Simulation summary

compound; system; method; remark; dissociation energy at 0 K [eV]
gas-phase dissociation GePhCl3⁺ → GeCl3 + Ph⁺; -; ωB97M-V//ωB97X-D3(BJ); not checked against measurements; 2.39
MoFCl3⁺ → Cl⁺ + MoFCl2 in the gas phase; -; ωB97M-V//ωB97X-D3(BJ); not checked against measurements; 7.17
unimolecular decomposition of the free OsOF4 cation to O + OsF4⁺; -; ωB97M-V//ωB97X-D3(BJ); "not checked against measurements; far from the other functionals; a ground state's spin is unsure"; 4.70
gas-phase dissociation Ge(OH)(OtBu)⁻ → Ge(OH)⁻ + OtBu; -; ωB97M-V//ωB97X-D3(BJ); not checked against measurements; 3.60
gas-phase dissociation GaMe2(OPh)⁻ → GaMe2 + OPh⁻; -; ωB97M-V//ωB97X-D3(BJ); not checked against measurements; 1.67
gas-phase dissociation MoO2(acac)2⁻ → MoO2(acac) + acac⁻; acac: acetylacetonato; ωB97M-V//ωB97X-D3(BJ); not checked against measurements; 1.70
gas-phase CF3 elimination from C5F10O⁻ yielding CF3CFC(O)CF3⁻; parent molecule: perfluoro(3-methyl-2-butanone); ωB97M-V//ωB97X-D3(BJ); not checked against measurements; 1.73
gas-phase fragmentation of precursor ion HfCl3(NC4H8)⁺ to product ion HfCl3⁺ and neutral NC4H8; ligand: pyrrolidino; ωB97M-V//ωB97X-D3(BJ); not checked against measurements; 3.74